Calculated properties

Calculations on Cu2SnGaP4 [#82] with MACE-MPA-0 (machine-learned potential) yield a formation energy per atom of -0.04 eV/atom.
Calculations on ZnGa2Se2 [#166] with PET-OMat-S (machine-learned potential) yield a formation energy per atom of -0.29 eV/atom.